Compound & Symmetry & Theory & Result \\
\hline
Cu2CdSiSe2Te2 & C2 & r²SCAN & a-axis lattice constant 8.383 Å; lattice constant b 11.35 Å; lattice parameter c 5.951 Å \\
ordered Mg0.5Hg0.5Se & Cm & PBEsol & a-axis lattice constant 14.19 Å; lattice constant b 4.301 Å; lattice parameter c 7.331 Å; volumetric mass density 5.779 g/cm³; ⟨dNN⟩ 2.592 Å; cell angle beta (conventional cell) 100.4 ° \\